First-principles data

Crystal & Symmetry & Case & Theory & Result \\
\hline
ordered Rb$_3$Au$_2$Br$_{0.5}$Cl$_{0.5}$ & I4/mmm, No. 139 & - & r²SCAN & lowest q = 0 optical phonon frequency ν$_{opt}$ (minus sign if imaginary) 20.04 cm-1; average electronic part of the relative permittivity 4.275; orientationally averaged refractive index in the long-wavelength limit 2.068 \\
Cr$_2$Ta$_2$C$_3$ & C2/m, No. 12 & (010) biaxial strain, ε = +3% & r²SCAN & lowest q = 0 optical phonon frequency ν$_{opt}$ (minus sign if imaginary) 114.0 cm-1 \\
GeIBr & C2/m, No. 12 & - & rVV10 & lowest q = 0 optical phonon frequency ν$_{opt}$ (minus sign if imaginary) 44.29 cm-1 \\
V2AlC & R-3m & - & HSE & lowest q = 0 optical phonon frequency ν$_{opt}$ (minus sign if imaginary) 179.5 cm-1 \\